First-principles data

trigonal SrPdTeO<sub>6</sub> (space group P312) was studied in r²SCAN, where its piezoelectric stress coefficient e<sub>33</sub> maximized over crystal orientation equals 0.30 C/m², its maximum longitudinal piezoelectric strain constant equals 2.9 pC/N, its highest piezoelectric d constant for shear deformation equals 6.1 pC/N, its magnitude of the hydrostatic piezoelectric strain constant equals 0.0 pC/N, its maximum longitudinal piezoelectric voltage coefficient equals 29.8 mV m/N and its highest electromechanical coupling constant K² (thickness mode) equals 0.4 %.

tetragonal Zr<sub>2</sub>FePdBi<sub>2</sub> (space group I-42d) was studied in r²SCAN, where its piezoelectric stress coefficient e<sub>33</sub> maximized over crystal orientation equals 1.26 C/m², its maximum longitudinal piezoelectric strain constant equals 13.9 pC/N, its highest piezoelectric d constant for shear deformation equals 38.4 pC/N, its magnitude of the hydrostatic piezoelectric strain constant equals 0.0 pC/N, its maximum longitudinal piezoelectric voltage coefficient equals 43.2 mV m/N and its highest electromechanical coupling constant K² (thickness mode) equals 2.8 %.

Within r2SCAN+rVV10 and r2SCAN, monoclinic ordered Bi<sub>2</sub>Te<sub>2.5</sub>S<sub>0.5</sub> (space group Cm) is found to have a piezoelectric stress coefficient e<sub>33</sub> maximized over crystal orientation of 0.49 C/m², a maximum longitudinal piezoelectric strain constant of 17.4 pC/N, a highest piezoelectric d constant for shear deformation of 36.6 pC/N, a magnitude of the hydrostatic piezoelectric strain constant of 9.5 pC/N, a maximum longitudinal piezoelectric voltage coefficient of 60.2 mV m/N and a highest electromechanical coupling constant K² (thickness mode) of 1.7 %.

Within r²SCAN, Ag3WO3F3 (space group R3) is found to have a piezoelectric stress coefficient e<sub>33</sub> maximized over crystal orientation of 0.76 C/m², a maximum effective transverse piezoelectric stress constant of a clamped thin film of 0.81 C/m² and a max. energy harvesting FoM of 3.3 GPa.

orthorhombic AgScSe<sub>2</sub> (space group P2<sub>1</sub>2<sub>1</sub>2<sub>1</sub>) was studied in r²SCAN, where its piezoelectric stress coefficient e<sub>33</sub> maximized over crystal orientation equals 0.14 C/m², its maximum longitudinal piezoelectric strain constant equals 2.8 pC/N, its highest piezoelectric d constant for shear deformation equals 8.0 pC/N, its magnitude of the hydrostatic piezoelectric strain constant equals 0.0 pC/N, its maximum longitudinal piezoelectric voltage coefficient equals 14.6 mV m/N and its highest electromechanical coupling constant K² (thickness mode) equals 0.1 %.

cubic ordered In<sub>0.75</sub>Al<sub>0.25</sub>Sb (space group P-43m) was studied in r2SCAN+rVV10 and r2SCAN, where its piezoelectric stress coefficient e<sub>33</sub> maximized over crystal orientation equals 0.12 C/m², its maximum longitudinal piezoelectric strain constant equals 1.9 pC/N, its highest piezoelectric d constant for shear deformation equals 3.3 pC/N, its magnitude of the hydrostatic piezoelectric strain constant equals 0.0 pC/N, its maximum longitudinal piezoelectric voltage coefficient equals 13.9 mV m/N and its highest electromechanical coupling constant K² (thickness mode) equals 0.1 %.

Within r2SCAN+rVV10 and r2SCAN, hexagonal BiTeCl (bismuth tellurochloride) (space group P6<sub>3</sub>mc) is found to have a piezoelectric stress coefficient e<sub>33</sub> maximized over crystal orientation of 0.32 C/m², a maximum longitudinal piezoelectric strain constant of 9.1 pC/N, a highest piezoelectric d constant for shear deformation of 14.4 pC/N, a magnitude of the hydrostatic piezoelectric strain constant of 13.5 pC/N, a maximum longitudinal piezoelectric voltage coefficient of 117 mV m/N and a highest electromechanical coupling constant K² (thickness mode) of 4.5 %.

trigonal BaMg<sub>2</sub>BiSb (space group P3m1) was studied in r2SCAN+rVV10 and r2SCAN, where its piezoelectric stress coefficient e<sub>33</sub> maximized over crystal orientation equals 0.00 C/m², its maximum longitudinal piezoelectric strain constant equals 0.1 pC/N, its highest piezoelectric d constant for shear deformation equals 0.3 pC/N, its magnitude of the hydrostatic piezoelectric strain constant equals 0.2 pC/N, its maximum longitudinal piezoelectric voltage coefficient equals 1.0 mV m/N and its highest electromechanical coupling constant K² (thickness mode) equals 0.0 %.

SrAg2GeSe2S2 (space group C2) was studied in r²SCAN, where its piezoelectric stress coefficient e<sub>33</sub> maximized over crystal orientation equals 0.37 C/m², its maximum longitudinal piezoelectric strain constant equals 13.2 pC/N, its highest piezoelectric d constant for shear deformation equals 22.1 pC/N, its magnitude of the hydrostatic piezoelectric strain constant equals 1.0 pC/N, its maximum longitudinal piezoelectric voltage coefficient equals 83.2 mV m/N and its highest electromechanical coupling constant K² (thickness mode) equals 1.4 %.

FeIn2TeSe3 (space group P1) was studied in r2SCAN+rVV10 and PBEsol+U, where its piezoelectric stress coefficient e<sub>33</sub> maximized over crystal orientation equals 0.19 C/m², its maximum longitudinal piezoelectric strain constant equals 3.9 pC/N, its highest piezoelectric d constant for shear deformation equals 7.8 pC/N, its magnitude of the hydrostatic piezoelectric strain constant equals 0.9 pC/N, its maximum longitudinal piezoelectric voltage coefficient equals 36.2 mV m/N and its highest electromechanical coupling constant K² (thickness mode) equals 0.5 %.

Within r2SCAN+rVV10 and HSE06, orthorhombic C<sub>13</sub>H<sub>14</sub>Cl<sub>2</sub>CoN<sub>2</sub> (space group Imm2) is found to have a piezoelectric stress coefficient e<sub>33</sub> maximized over crystal orientation of 0.14 C/m², a maximum longitudinal piezoelectric strain constant of 5.3 pC/N, a highest piezoelectric d constant for shear deformation of 9.6 pC/N, a magnitude of the hydrostatic piezoelectric strain constant of 5.0 pC/N, a maximum longitudinal piezoelectric voltage coefficient of 168 mV m/N and a highest electromechanical coupling constant K² (thickness mode) of 1.7 %.

Within r²SCAN, cubic HfNiGe (space group F-43m) is found to have a piezoelectric stress coefficient e<sub>33</sub> maximized over crystal orientation of 0.61 C/m², a maximum longitudinal piezoelectric strain constant of 3.2 pC/N, a highest piezoelectric d constant for shear deformation of 5.5 pC/N, a magnitude of the hydrostatic piezoelectric strain constant of 0.0 pC/N, a maximum longitudinal piezoelectric voltage coefficient of 16.0 mV m/N and a highest electromechanical coupling constant K² (thickness mode) of 0.7 %.